According to DFT-r2SCAN, rhombohedral CaLa2Ni9 [R-3m, rhombohedral] has a mean Bader basin volume (Ca) of 12.2 Å³, a mean Bader basin volume (La) of 19.5 Å³ and a mean Bader basin volume (Ni) of 14.0 Å³.

At the DFT-r2SCAN level, orthorhombic MnAlP [Pnma, orthorhombic] shows a mean Bader basin volume (Mn) of 12.1 Å³, a mean Bader basin volume (Al) of 7.8 Å³ and a mean Bader basin volume (P) of 19.5 Å³.

At the DFT-r2SCAN level, tetragonal MgNiPt6 [P4/mmm, tetragonal] shows a mean Bader basin volume (Mg) of 4.9 Å³, a mean Bader basin volume (Ni) of 9.9 Å³ and a mean Bader basin volume (Pt) of 17.2 Å³.

According to DFT-r2SCAN, tetragonal Ca2Au2Sn [P4/mbm, tetragonal] has a mean Bader basin volume (Ca) of 13.6 Å³, a mean Bader basin volume (Au) of 30.2 Å³ and a mean Bader basin volume (Sn) of 33.2 Å³.

At the DFT-r2SCAN level, rhombohedral Ba2CuAu6Ge [R-3m, rhombohedral] shows a mean Bader basin volume (Ba) of 27.4 Å³, a mean Bader basin volume (Cu) of 13.1 Å³, a mean Bader basin volume (Au) of 26.4 Å³ and a mean Bader basin volume (Ge) of 14.6 Å³.

At the r2SCAN+rVV10 level, orthorhombic K2As3 [Fmmm, orthorhombic] shows a mean Bader basin volume (K) of 22.5 Å³ and a mean Bader basin volume (As) of 36.3 Å³.

According to r2SCAN+U+rVV10, monoclinic Fr3Fe2Br8 [Cm, monoclinic] has a mean Bader basin volume (Fr) of 44.0 Å³, a mean Bader basin volume (Fe) of 13.4 Å³ and a mean Bader basin volume (Br) of 42.2 Å³.

According to DFT-r2SCAN, orthorhombic VIr2Al8 [Immm, orthorhombic] has a mean Bader basin volume (V) of 15.3 Å³, a mean Bader basin volume (Ir) of 37.3 Å³ and a mean Bader basin volume (Al) of 9.3 Å³.

At the DFT-r2SCAN level, Ca2Pd5Au5 [Pmmm] shows a mean Bader basin volume (Ca) of 14.2 Å³, a mean Bader basin volume (Pd) of 19.3 Å³ and a mean Bader basin volume (Au) of 21.2 Å³.

At the r2SCAN+rVV10 level, cubic ordered Cd0.75Zn0.25Te [P-43m, cubic] shows a mean Bader basin volume (Cd) of 24.4 Å³, a mean Bader basin volume (Zn) of 17.3 Å³ and a mean Bader basin volume (Te) of 43.1 Å³.

According to DFT-r2SCAN, trigonal Cs3RbCa2F9 [P-3m1, trigonal] has a mean Bader basin volume (Cs) of 36.7 Å³, a mean Bader basin volume (Rb) of 22.8 Å³, a mean Bader basin volume (Ca) of 11.4 Å³ and a mean Bader basin volume (F) of 17.6 Å³.

At the DFT-r2SCAN level, V4MnAl [C2/m] shows a mean Bader basin volume (V) of 13.0 Å³, a mean Bader basin volume (Mn) of 16.1 Å³ and a mean Bader basin volume (Al) of 12.9 Å³.

At the r2SCAN+rVV10 level, orthorhombic Ba2OIF [Cmme, orthorhombic] shows a mean Bader basin volume (Ba) of 27.1 Å³, a mean Bader basin volume (O) of 17.0 Å³, a mean Bader basin volume (I) of 52.4 Å³ and a mean Bader basin volume (F) of 16.0 Å³.

According to DFT-r2SCAN, tetragonal MnRh5In4 [P4/mmm, tetragonal] has a mean Bader basin volume (Mn) of 11.0 Å³, a mean Bader basin volume (Rh) of 18.0 Å³ and a mean Bader basin volume (In) of 14.7 Å³.

At the DFT-r2SCAN level, monoclinic PbAl2GeO6 [C2/c, monoclinic] shows a mean Bader basin volume (Pb) of 22.2 Å³, a mean Bader basin volume (Al) of 3.6 Å³, a mean Bader basin volume (Ge) of 7.7 Å³ and a mean Bader basin volume (O) of 17.3 Å³.

At the DFT-r2SCAN level, monoclinic La8PdAg2 [C2/m, monoclinic] shows a mean Bader basin volume (La) of 30.1 Å³, a mean Bader basin volume (Pd) of 34.2 Å³ and a mean Bader basin volume (Ag) of 34.3 Å³.

At the DFT-r2SCAN level, Li2Sr2ZrS5 [C2/m] shows a mean Bader basin volume (Li) of 3.5 Å³, a mean Bader basin volume (Sr) of 18.7 Å³, a mean Bader basin volume (Zr) of 12.7 Å³ and a mean Bader basin volume (S) of 31.8 Å³.

According to r2SCAN+rVV10, monoclinic PdBr2 [C2/c, monoclinic] has a mean Bader basin volume (Pd) of 19.3 Å³ and a mean Bader basin volume (Br) of 30.5 Å³.

At the DFT-r2SCAN level, tetragonal MgRuBi [I4/mmm, tetragonal] shows a mean Bader basin volume (Mg) of 6.3 Å³, a mean Bader basin volume (Ru) of 22.2 Å³ and a mean Bader basin volume (Bi) of 33.5 Å³.

At the DFT-r2SCAN level, cubic VCrMnSi [F-43m, cubic] shows a mean Bader basin volume (V) of 9.8 Å³, a mean Bader basin volume (Cr) of 10.9 Å³, a mean Bader basin volume (Mn) of 11.9 Å³ and a mean Bader basin volume (Si) of 14.4 Å³.

At the DFT-r2SCAN level, Hf3Ta3FeGa2 [P-62m] shows a mean Bader basin volume (Hf) of 15.3 Å³, a mean Bader basin volume (Ta) of 18.8 Å³, a mean Bader basin volume (Fe) of 16.4 Å³ and a mean Bader basin volume (Ga) of 20.4 Å³.

According to DFT-r2SCAN, La3Rh2 [P-3m1] has a mean Bader basin volume (La) of 28.2 Å³ and a mean Bader basin volume (Rh) of 30.8 Å³.

According to DFT-r2SCAN, monoclinic La4Ru2Ag [Cc, monoclinic] has a mean Bader basin volume (La) of 25.4 Å³, a mean Bader basin volume (Ru) of 30.1 Å³ and a mean Bader basin volume (Ag) of 30.9 Å³.

At the DFT-r2SCAN level, orthorhombic Y3CSe2 [Fddd, orthorhombic] shows a mean Bader basin volume (Y) of 15.1 Å³, a mean Bader basin volume (C) of 22.4 Å³ and a mean Bader basin volume (Se) of 30.3 Å³.

According to DFT-r2SCAN, hexagonal CrRh3 [P63/mmc, hexagonal] has a mean Bader basin volume (Cr) of 9.5 Å³ and a mean Bader basin volume (Rh) of 14.8 Å³.

According to r2SCAN+rVV10, monoclinic Nb5S8 [C2/m, monoclinic] has a mean Bader basin volume (Nb) of 13.2 Å³ and a mean Bader basin volume (S) of 21.4 Å³.

At the r2SCAN+U level, Ba2Fe3HP6O22 [P-1] shows a mean Bader basin volume (Ba) of 25.3 Å³, a mean Bader basin volume (Fe) of 7.4 Å³, a mean Bader basin volume (H) of 1.0 Å³, a mean Bader basin volume (P) of 2.8 Å³ and a mean Bader basin volume (O) of 15.6 Å³.

At the r2SCAN+rVV10 level, monoclinic InVTe3 [P21/m, monoclinic] shows a mean Bader basin volume (In) of 22.8 Å³, a mean Bader basin volume (V) of 12.5 Å³ and a mean Bader basin volume (Te) of 36.8 Å³.

At the DFT-r2SCAN level, hexagonal Sc3NiPd2Al3 [P-62m, hexagonal] shows a mean Bader basin volume (Sc) of 11.1 Å³, a mean Bader basin volume (Ni) of 26.2 Å³, a mean Bader basin volume (Pd) of 27.9 Å³ and a mean Bader basin volume (Al) of 12.3 Å³.

According to DFT-r2SCAN, monoclinic Sr2GeO4 [P21/c, monoclinic] has a mean Bader basin volume (Sr) of 16.7 Å³, a mean Bader basin volume (Ge) of 7.9 Å³ and a mean Bader basin volume (O) of 15.7 Å³.

At the DFT-r2SCAN level, monoclinic Sc8Ni2Au [C2/m, monoclinic] shows a mean Bader basin volume (Sc) of 17.0 Å³, a mean Bader basin volume (Ni) of 28.3 Å³ and a mean Bader basin volume (Au) of 35.9 Å³.

At the r2SCAN+rVV10 level, trigonal Ta3SeI4Br3 [P3m1, trigonal] shows a mean Bader basin volume (Ta) of 14.9 Å³, a mean Bader basin volume (Se) of 28.5 Å³, a mean Bader basin volume (I) of 37.8 Å³ and a mean Bader basin volume (Br) of 31.0 Å³.